Simulation summary

CoB2S4O16 (P21/c) was studied in r2SCAN+U shifted to the HSE06 gap, where its refractive index at long wavelengths equals 1.60, its electronic permittivity equals 2.57, its refractive index at 589 nm equals 1.62, its birefringence at long wavelengths equals 0.026, its birefringence at 589 nm equals 0.027 and its Abbe number equals 78.

Within r2SCAN+rVV10 shifted to the HSE06 gap, C13H13NO3S (P-1) is found to have a refractive index at long wavelengths of 1.76, an electronic permittivity of 3.09, a refractive index at 589 nm of 1.80, a birefringence at long wavelengths of 0.204, a birefringence at 589 nm of 0.230 and a Abbe number of 26.

Within r2SCAN+U shifted to the HSE06 gap, TlU3O9 (Cmmm) is found to have a refractive index at long wavelengths of 2.12, an electronic permittivity of 4.50, a refractive index at 589 nm of 2.20, a birefringence at long wavelengths of 0.050, a birefringence at 589 nm of 0.057 and a Abbe number of 19.

YbInBr3 (Cmcm) was studied in r2SCAN+rVV10 shifted to the HSE06 gap, where its refractive index at long wavelengths equals 2.06, its electronic permittivity equals 4.26, its refractive index at 589 nm equals 2.21, its birefringence at long wavelengths equals 0.036, its birefringence at 589 nm equals 0.069 and its onset of direct absorption at 1 per μm equals 2.40 eV.

YBi15Ti12O48 (P1) was studied in r2SCAN shifted to the HSE06 gap, where its refractive index at long wavelengths equals 2.36, its electronic permittivity equals 5.57, its refractive index at 589 nm equals 2.44, its birefringence at long wavelengths equals 0.050, its birefringence at 589 nm equals 0.060 and its Abbe number equals 23.

Within r2SCAN+rVV10 shifted to the HSE06 gap, Gd(OH)2Br (P2_1/m) is found to have a refractive index at long wavelengths of 1.89, an electronic permittivity of 3.58, a refractive index at 589 nm of 1.92, a birefringence at long wavelengths of 0.060, a birefringence at 589 nm of 0.063 and a Abbe number of 46.

Mg2TaN3 (C2/m) was studied in r2SCAN shifted to the HSE06 gap, where its refractive index at long wavelengths equals 2.65, its electronic permittivity equals 7.01, its refractive index at 589 nm equals 2.83, its birefringence at long wavelengths equals 0.180, its birefringence at 589 nm equals 0.218 and its onset of direct absorption at 1 per μm equals 3.23 eV.

C2H3CuO2 (P2_1/m) was studied in r2SCAN+rVV10 shifted to the HSE06 gap, where its refractive index at long wavelengths equals 1.80, its electronic permittivity equals 3.25, its refractive index at 589 nm equals 1.86, its birefringence at long wavelengths equals 0.159, its birefringence at 589 nm equals 0.174 and its Abbe number equals 19.

AgScS2 (P3m1) was studied in r2SCAN shifted to the HSE06 gap, where its refractive index at long wavelengths equals 2.60, its electronic permittivity equals 6.75, its refractive index at 589 nm equals 2.81, its birefringence at long wavelengths equals 0.085, its birefringence at 589 nm equals 0.119 and its Abbe number equals 8.5.

As measured, AgF (Fm-3m) has a refractive index of 1.8 (at 589 nm). As measured, AgF (rock salt, Fm-3m) has an electronic permittivity of 2.9. AgF (P63/mmc) was studied in r2SCAN shifted to the HSE06 gap, where its refractive index at long wavelengths equals 1.76, its electronic permittivity equals 3.09, its refractive index at 589 nm equals 1.92, its birefringence at long wavelengths equals 0.046, its birefringence at 589 nm equals 0.058 and its onset of direct absorption at 1 per μm equals 2.16 eV.

Within r2SCAN+U shifted to the HSE06 gap, Ac2NiOsO8 (P-1) is found to have a refractive index at long wavelengths of 2.91, an electronic permittivity of 8.47, a refractive index at 589 nm of 3.18, a birefringence at long wavelengths of 0.580, a birefringence at 589 nm of 1.278 and an onset of direct absorption at 1 per μm of 1.17 eV.

Within r2SCAN shifted to the HSE06 gap, KAm(SO4)2 (P-1) is found to have a refractive index at long wavelengths of 1.65, an electronic permittivity of 2.73, a refractive index at 589 nm of 1.67, a birefringence at long wavelengths of 0.042, a birefringence at 589 nm of 0.048 and a Abbe number of 50.